First-principles data

Formula & Symmetry & Method & Volume [Å³/atom] \\
\hline
triclinic LuO$_{3}$H$_{3}$ & #1 & r2SCAN+D4 & 9.8 \\